Simulation summary

According to DFT (r2SCAN), a sheet of Sc2Sb6SeSTe10 (remark: doubtful) has a CBM depth below vacuum of 4.00 eV.
At the DFT (PBEsol) level, a freestanding sheet of Hf₂SnS₃Se₃ shows a CBM depth below vacuum of 5.48 eV.
At the DFT (PBEsol) level, the (11-20) facet of YAlInN₃ in P3m1 (9.7 Å thick film) shows a CBM depth below vacuum of 3.28 eV.
According to HSE06@PBE, the (100) facet of θ-Al₂O₃ (17.2 Å thick film) has a CBM depth below vacuum of 2.01 eV. When Al2O3 (phase not stated) is measured, the electron affinity is 1.92 eV.
According to hybrid DFT (HSE06), the (010) facet of AgBiO₂ in C2/m (8.8 Å thick film) has a CBM depth below vacuum of 3.08 eV.
At the PBEsol+U level, a freestanding sheet of ordered W₀.₅Mo₀.₅O₂ in Cm (1-layer) shows a CBM depth below vacuum of 5.61 eV.
At the DFT (r2SCAN) level, the (10-10) surface of wurtzite SiGe in P63mc (10.2 Å film, hydrogen-capped) shows a CBM depth below vacuum of 3.47 eV.
At the DFT (PBE) level, the (11-20) surface of TlSbTe2 in R-3m (11.2 Å film) shows a CBM depth below vacuum of 4.27 eV.
At the PBE+D3(BJ) level, the (101) facet of Bi₂O₂Se in I4/mmm (7.5 Å thick film) shows a CBM depth below vacuum of 3.02 eV.
At the hybrid DFT (HSE06) level, the (11-20) facet of InGa₃AlP₅ in R3m (5.9 Å thick film) shows a CBM depth below vacuum of 4.70 eV.
According to rSCAN, a freestanding sheet of Mo₃SeS₂Te₃ (remark: doubtful) has a CBM depth below vacuum of 3.58 eV.
At the optB86b-vdW level, the (11-20) surface of SnGeSi in P3m1 (8.3 Å film, hydrogen-capped) shows a CBM depth below vacuum of 3.62 eV.
At the revPBE+D3(BJ) level, the (100) facet of Ga₃PAs₂ in Imm2 (7.9 Å thick film) shows a CBM depth below vacuum of 3.90 eV.
According to SCAN, the (010) facet of Cd₃Zn₂Se₄Te in Cm (8.6 Å thick film) has a CBM depth below vacuum of 4.11 eV.
According to PBE0@PBE, the (11-20) facet of BiSb in R3m (11.2 Å thick film) (remark: doubtful: the step to a band edge, which was taken from another method's bands, may not hold here) has a CBM depth below vacuum of 3.96 eV.
According to DFT (PBE), the (10-10) facet of Ga₃ScAl₂N₆ in P31m (4.8 Å thick film) has a CBM depth below vacuum of 3.86 eV.
At the DFT (PBE) level, the (100) surface of SnGeO4 in P-421m (4.6 Å film) shows a CBM depth below vacuum of 5.82 eV.
At the rSCAN level, a freestanding sheet of PtTe₂ shows a CBM depth below vacuum of 4.16 eV.
At the DFT (LDA) level, the (010) facet of SnSi₅ in Imm2 (d_slab = 11.9 Å, hydrogen termination) shows a CBM depth below vacuum of 3.87 eV.
At the DFT (PBEsol) level, a freestanding sheet of HfZrS₃Te (remark: doubtful) shows a CBM depth below vacuum of 4.98 eV.
At the PW91 level, the (110) surface of InTe in C2/m (8.3 Å film) shows a CBM depth below vacuum of 4.41 eV.
According to AM05, the (010) facet of InGaS₃ in Cc (13.3 Å thick film) has a CBM depth below vacuum of 4.17 eV.
According to PBE+D3, a sheet of Bi2Te3 in R-3m (3 layers) has a CBM depth below vacuum of 4.59 eV. In experiments on Bi2Te3 (R-3m), the electron affinity is 5.2 eV.
According to HSEsol, the (11-20) facet of InGa₄As₄Sb in R3m (8.3 Å thick film) has a CBM depth below vacuum of 3.82 eV.